[DFT-LDA] Pb4CdS4Te [I4/m] (remark: doubtful: it includes the strain energy of another functional's geometry): formation energy per atom = -0.6 eV atom⁻¹
[HSE06 hybrid DFT] Mo16AgAu [C2/m, monoclinic]: DOS within ~0.4 eV of EF = 0.662 states/eV per atom
[PET-OMat-S (machine-learned potential)] Y4CuZnGa2 [R-3m, rhombohedral]: compression modulus = 64 GPa
[HSE06+D3] Mo2W2S7Te [P3m1, trigonal], +0.8% [11-20] uniaxial strain: mean lateral strain ε_lat = -0.118 %
[r2SCAN meta-GGA] Ta2CoMo6 [C2/m, monoclinic]: mean bond length between the Co site and its 8 nearest neighbours = 2.727 Å
[r²SCAN0] ZnIn2SnP4 [Fmm2, orthorhombic]: calculated bandgap energy = 2.4 eV
[HSE06 hybrid DFT] TaCoNi [Cmcm, orthorhombic]: DOS within ~0.2 eV of EF = 0.422 states/eV per atom, isotropic shear modulus μ (Hill approximation) = 98.45 GPa, Young's modulus (Voigt–Reuss–Hill average) = 261.3 GPa, ν (Hill average) = 0.327, polycrystalline longitudinal sound velocity = 5.417 km/s, polycrystalline transverse sound velocity = 2.745 km/s
[MACE-MPA-0 (machine-learned potential)] Co5Ge2Si3 [P2/m, monoclinic]: compression modulus = 202 GPa
[HSE06 hybrid DFT] Ba2Al2O5 [P4/mmm, tetragonal], constrained to the Ba2Sc2O5 lattice: calculated lowest direct band-gap energy E_dir = 2.755 eV
[PET-OMat-S (machine-learned potential)] Sr2Pt6Si [C2/m, monoclinic]: isotropic shear modulus μ (Hill approximation) = 41.32 GPa, Young's modulus (Voigt–Reuss–Hill average) = 111.8 GPa, ν (Hill average) = 0.353, polycrystalline longitudinal sound velocity = 3.695 km/s, polycrystalline transverse sound velocity = 1.761 km/s, Debye temperature ΘD from the average sound velocity = 220.9 K
[TASK] CsPo [Pbam], +3% biaxial strain in the (001) plane: me* = 1.33 m₀
[GGA-PBEsol] Sn5SSe3Te [I4mm, tetragonal], at a pressure of 1.5 GPa: calculated bandgap energy = 0.0 eV